{"formula": "unsupported 6-cation-layer Hf0.5Zr0.5O2 (001) slab cleaved from the tetragonal P42/nmc phase", "case": "indexed on a 3.6 × 3.6 × 5.2 Å cell, Hf and Zr in alternate planes, in-plane lattice relaxed, with areas as cut, bare", "xc": "r2SCAN+rVV10", "remark": "not checked against measurements; the film left that phase as it relaxed, and what it became depends on the search", "mean d(M–O_2c) at the surface [angstrom]": 1.98, "average Bader charge of 2-fold coordinated surface O [e]": -1.24, "mean d(M–O_4c) at the surface [angstrom]": 2.21, "average Bader charge of 4-fold coordinated surface O [e]": -1.37}